orthorhombic PtMo2Ta in Ama2 was studied in PET-MAD-S 1.6 (machine-learned potential), where its volume equals 16.0 Å³/atom.
monoclinic RbClF2 in C2/m was studied in PET-MAD-S 1.6+D3(BJ) (machine-learned potential), where its volume equals 23.0 Å³/atom.
monoclinic AuAl in Cm was studied in r2SCAN meta-GGA, where its volume equals 16.6 Å³/atom.
orthorhombic Ga5InNPSb4 in Pmm2 was studied in PET-OMat-S (machine-learned potential), where its volume equals 25.5 Å³/atom.